Calculated properties

Compound; Case; Theory; Remark; Electron binding energy of occupied level 26, numbered downward from the highest with degenerate levels taken together [eV]; Electron binding energy of occupied level 27, numbered downward from the highest with degenerate levels taken together [eV]; Electron binding energy of occupied level 28, numbered downward from the highest with degenerate levels taken together [eV]
gaseous AlMe2(iPr-amd); name: (N,N'-diisopropylacetamidinato)dimethylaluminium; G0W0@ωB97X-D3(BJ)//ωB97X-D3(BJ); not checked against measurements; 25.2; 27.0; 29.5